First-principles data

BaMgO2 (Pnma, no. 62); r2SCAN meta-GGA; directional harmonic mean hole mass ⟨1/m_h*⟩⁻¹: 1.452 m_e; G_VRH: 45.27 GPa; VRH-averaged elastic modulus E: 117.1 GPa; polycrystalline Poisson's ratio ν (Hill average): 0.293; polycrystalline longitudinal elastic wave velocity v_l: 5.501 km s⁻¹